Simulation summary

HfO2-doped Y2O3 glass (13.1 mol% HfO2) by r2SCAN+rVV10 (remark: a learned potential made the glass) -> electronic dielectric constant 3.98, ε(0) 21.1
HfO2-Al2O3-Ta2O5 glass (15.1 mol% Al2O3 and 10.7 mol% Ta2O5, balance HfO2) by r2SCAN+rVV10 (remark: a learned potential made the glass) -> electronic dielectric constant 4.13, ε(0) 17.9
ZrO2-HfO2-La2O3-SiO2 glass (24.6 mol% HfO2, 8.6 mol% SiO2 and 7 mol% La2O3, balance ZrO2) by r2SCAN+rVV10 (remark: a learned potential made the glass) -> electronic dielectric constant 4.31, ε(0) 22.4
Ta2O5-Bi2O3-GeO2 glass (31 mol% Bi2O3 and 23 mol% GeO2, balance Ta2O5) by r2SCAN+rVV10 (remark: a learned potential made the glass) -> electronic dielectric constant 4.45, ε(0) 24.2